compound & system & method & remark & result \\
\hline
otherwise H-covered Si(001)-2×1 & reaction H2O(g) → OH* + H* (dissociative adsorption; OH goes to the Si atom and H to the Ge atom) at the two atoms of one dimer (bare Si and bare Ge), 2.36 nm² cell & transition-state theory on ωB97M-V//r²SCAN+rVV10 & r2SCAN+rVV10 missed its lab check on barriers & log10 of the rate coefficient in s⁻¹ for crossing the barrier out of the adsorbed state at 1000 °C 10.9 \\
Si(001)-(2×1), bare except at the reaction site & reaction C2H5* → H* + C2H4(g) (β-hydride elimination; the group's β H atom goes to a surface Si atom that is two bonds from its site) at the two atoms of one dimer (Si-C2H5 and Si-H), 2.36 nm² surface cell & transition-state theory on RPBE//r²SCAN+rVV10 & not checked against measurements; a state with two lone dangling bonds may have a lower, spin-polarized form & log₁₀ of the first-order rate constant for barrier crossing at 400 °C, in s⁻¹ 0.9; log₁₀ of the first-order rate constant for barrier crossing at 600 °C, in s⁻¹ 3.7; log₁₀ of the first-order rate constant for barrier crossing at 800 °C, in s⁻¹ 5.5; log₁₀ of the first-order rate constant for barrier crossing at 1000 °C, in s⁻¹ 6.8 \\
α-cristobalite SiO2(101) with 4.9 single silanols per nm² & reaction O-Hf(NEt2)3* → O-Hf(NHEt)(NEt2)2* + CH2=CH2 (alkene elimination; following O-H* + Hf(NEt2)4 → O-Hf(NEt2)3* + HNEt2; the grafted Hf is bonded to one O and one OH of the surface), 1.63 nm² cell & transition-state theory on HSE06-D3(BJ)//r²SCAN+rVV10 & not checked against measurements & log10(k/s⁻¹) from an intermediate at 100 °C -20.8; log10(k/s⁻¹) from an intermediate at 200 °C -13.6; log10(k/s⁻¹) from an intermediate at 300 °C -8.9; log10(k/s⁻¹) from an intermediate at 400 °C -5.6 \\